Calculated properties

We ran r2SCAN+DMFT at 600 K, paramagnetic on orthorhombic WO2 (Pnma) (double counting: following, kelvin: 600) and found that its largest persistent on-site moment along one axis in the paramagnetic DMFT solution is 0.04 μB and its largest instantaneous local magnetic moment along one axis from DMFT is 1.51 μB. We ran r2SCAN+DMFT at 600 K, paramagnetic on MnCd₃O₄ (I4/mmm) (double counting: following, kelvin: 600) and found that its largest persistent on-site moment along one axis in the paramagnetic DMFT solution is 4.90 μB and its largest instantaneous local magnetic moment along one axis from DMFT is 4.87 μB.